{"formula": "reaction AlH(Cp)* → AlH* + (Cp)* on Al/Ni-terminated NiAl(110)", "xc": "RPBE//rev-vdW-DF2", "remark": "the barrier may be too low, as DFT didn't follow the whole path", "forward activation barrier from the adsorbed reactant [eV]": 1.78}
{"formula": "InMe3 adsorbed on amorphous HfO2 with 6.7 F per nm²", "case": "intact molecule, surface coverage 0.84 nm^-2", "xc": "HSE06-D3//r²SCAN+rVV10", "remark": "not checked against measurements; one small patch, and a learned potential made the glass; the surface is metastable, as it has a lower form", "adsorption energy E_ads (negative = exothermic) [eV]": -1.38}
{"formula": "aqueous conversion of [In(CH2N5)(CH3N5)(OH)(H2O)3]⁺ (octahedral, singlet, ligand bound by 2 ring N, protonated at ring N) to [In(CH3N5)2(OH)2(H2O)]⁺ (trigonal bipyramidal, singlet, ligand bound by 2 ring N, protonated at ring N ×2)", "case": "balanced by liquid water; ligand, in any protonation state: 5-aminotetrazolate", "xc": "LC-ωPBE-D3(BJ)/SMD//B3LYP-D4 with no outer waters", "remark": "not checked against measurements", "Gibbs energy change under standard-state conditions at 25 °C [kJ/mol]": -0.3}
{"formula": "clean W(110) surface", "case": "surface W atom (bonded to 10 W, and to N of the adsorbate; 0.1 Å above the adsorbate-free surface's top heavy atom; one of 2 alike) beside intact adsorbed NO, adsorbate coverage of 0.88 per nm²", "xc": "PBEsol ΔSCF on r²SCAN+rVV10 geometries", "remark": "its lab check passed, but had no case like this; at best metastable, as a reacted form is lower", "BE(W 4f7/2) relative to the Fermi edge with single-line experimental calibration [eV]": 31.25, "W 4f7/2 BE shift from the substrate signal [eV]": -0.14}
{"formula": "amorphous In-Ga-Zn oxide (In:Ga:Zn = 2:2:1)", "case": "O atom (bonded to 2 In and 1 Ga at 1.84 to 2.19 Å), defect-free, quenched sample 5", "xc": "r²SCAN with semicore states", "remark": "such values missed their lab check; a learned potential made the glass", "NQCC C_Q for ¹⁷O [MHz]": -3.32}
{"formula": "wurtzite AlN with Hf on 8.33% of the cation sites and C on 8.33% of the anion sites", "case": "stress-free, one quasi-random Al44Hf4C4N44 cell", "xc": "HSE06", "c-axis longitudinal acoustic velocity with piezoelectric stiffening [km s⁻¹]": 9.59}
{"formula": "monolayer of MoS2", "case": "one impact of a neutral 25 eV Ar atom, incident along the normal, aimed at a point 0.1 Å from the middle of the widest gap between the top atoms, on a line that passes 1.73 Å from S at the top and 1.87 Å from S at the top, slab at 0 K", "xc": "r²SCAN molecular dynamics", "remark": "one trajectory, not a mean", "final KE of the retained atoms (t = 600 fs) [eV]": 7.13, "final ΔE_pot (t = 600 fs) [eV]": 7.76, "cumulative energy removed by heat-bath damping at the end of the run (t = 600 fs) [eV]": 4.91}
{"formula": "amorphous WO3 with 4.1 OH/nm² (model of the native oxide on W)", "case": "HfCl4 adsorbed on a full inhibitor layer of (dimethylamino)trimethylsilane (bound by SiMe3(NMe2) + H* → SiC3H9* + C2H7N; 2.7 per nm²), in-plane cell area 1.46 nm²", "xc": "rev-vdW-DF2//r²SCAN+rVV10", "remark": "not checked against measurements; one patch of a glass that a learned potential made", "ΔE_ads for the molecularly adsorbed state (negative = stable) [eV]": -0.35}
{"formula": "the gas-phase ion-pair formation e⁻ + InF2(OH) → InF(OH)⁺ + F⁻ + e⁻", "xc": "r²SCAN-D4//ωB97X-D3(BJ)", "remark": "not checked against measurements", "E_th (thermochemical, 0 K) [eV]": 9.50}
{"formula": "mono-H-terminated Si(111), one H per top-layer Si", "case": "etch step (*Si)3SiF + HCl(g) → (*Si)2SiClF + *SiH (HCl breaking the Si-Si back bond), 1.15 nm² slab cell", "xc": "ωB97M-V//r²SCAN+rVV10 with a CCSD(T) cluster correction", "remark": "r2SCAN+rVV10 missed its lab check on barriers", "activation energy from the adsorbed state [eV]": 2.08, "transition-state energy relative to the separated reactants [eV]": 1.87, "barrier height for the reverse reaction [eV]": 2.01}
{"formula": "the transition state of the gas-phase ligand exchange Rh(acac)(cod) + Si2H6 → RhH(cod) + CH3C(O)CHC(CH3)OSiH2SiH3", "case": "singlet path; acac: acetylacetonate, cod: 1,5-cyclooctadiene", "xc": "ωB97X-D3(BJ)", "modulus of the imaginary frequency ω‡ [1/cm]": 120, "internuclear distance R(Rh–Si) of the additional bond between the two reactant fragments [angstrom]": 2.77, "Mayer bond order (MBO) of the additional Rh–Si bond linking the reactants": 0.22, "Σq_Hirshfeld (atoms of reactant 1) [e]": 0.15}
{"formula": "amorphous In-Ga-Zn-O (In:Ga:Zn = 2:3:1)", "case": "In atom (bonded to 4 O at 2.05 to 2.14 Å), undefected host, quenched structure no. 1", "xc": "HSE06 on r²SCAN geometries", "remark": "such values missed their lab check, which had only other elements; a learned potential made the glass; the sign means little, as η is near 1", "¹¹⁵In quadrupolar coupling constant C_Q [MHz]": -205}